First-principles data

r2SCAN+rVV10 predicts that S adatom on freestanding monolayer MoS$_2$ (0.72/nm² coverage) has a d(S_ads–S_surf), shortest of 1.93 Å.